r²SCAN gives CoMnB2 (Pmc2_1) a DOS near EF (about ±0.2 eV) of 0.373 states/eV per atom, a near-EF spin polarization of -52.27 % and a maximum site-projected spin moment of 2.191 μB.